Computed values

Formula; Case; Method; Remark; W 4f7/2 binding energy (referenced to the Fermi level, calibrated to one measured line) [eV]; W 4f7/2 binding energy shift relative to the substrate peak [eV]
bare W(110); "surface W atom (bonded to 10 W, and to F of the adsorbate; 0.1 Å above the adsorbate-free surface's top heavy atom; one of 3 alike) beside intact adsorbed HfF4, coverage 0.88 per nm²"; RPBE ΔSCF on r2SCAN+rVV10 geometries; its lab check passed, but had no case like this; 31.50; 0.11